DFT results

* Pm6CdIn5 in No. 71: r2SCAN (remark: 4f moments left out) net magnetization 0.00 Bohr magnetons per atom
* Cu2ScTe3 in C2/m: r2SCAN net magnetization 0.00 Bohr magnetons per atom
* AuSCl in P-1: HSE06+D3 net magnetization 0.00 Bohr magnetons per atom
* Nb3Cu in No. 129: r2SCAN net magnetization 0.00 Bohr magnetons per atom
* LaCoSb2 in No. 129: r2SCAN net magnetization 0.00 Bohr magnetons per atom
* YIn5 in No. 65: r2SCAN net magnetization 0.00 Bohr magnetons per atom
* La2Rh2Sn in No. 127: r2SCAN net magnetization 0.00 Bohr magnetons per atom
* Cs6HfS4 in No. 186: r²SCAN+rVV10 net magnetization 0.00 Bohr magnetons per atom
* Mg7Ga4 in No. 187: r2SCAN net magnetization 0.00 Bohr magnetons per atom
* 1T-PtS2: rev-vdW-DF2 net magnetization 0.00 Bohr magnetons per atom
* HgPb2Sb2 in R-3m: r²SCAN+rVV10 net magnetization 0.00 Bohr magnetons per atom
* ZnAlON in No. 156: r2SCAN net magnetization 0.00 Bohr magnetons per atom
* Pt2Te2Se in No. 166: r2SCAN net magnetization 0.00 Bohr magnetons per atom
* AuAsS in No. 29: r²SCAN+rVV10 net magnetization 0.00 Bohr magnetons per atom
* LaAu2AlGe in No. 129: r2SCAN net magnetization 0.00 Bohr magnetons per atom
* CoIn8 in No. 125: r2SCAN (remark: the magnetic order is undecided) net magnetization 0.11 Bohr magnetons per atom
* MoAlSi in No. 107: r²SCAN+rVV10 net magnetization 0.00 Bohr magnetons per atom
* rock-salt YBi in Fm-3m: r²SCAN+rVV10 net magnetization 0.00 Bohr magnetons per atom
* Rb2PdO2 in No. 71: r2SCAN net magnetization 0.00 Bohr magnetons per atom
* Sc7Ir2Te2 in No. 44: r2SCAN net magnetization 0.00 Bohr magnetons per atom
* anti-CdI2-type Ti2O: r²SCAN+D4 net magnetization 0.00 Bohr magnetons per atom
* TaTe2 in No. 186: vdW-DF3-opt2 net magnetization 0.00 Bohr magnetons per atom
* RbFeMo2O8 in P-3m1: r²SCAN+U (remark: the magnetic order is undecided) net magnetization 0.00 Bohr magnetons per atom
* Ba2Zn in No. 139: vdW-DF-cx net magnetization 0.00 Bohr magnetons per atom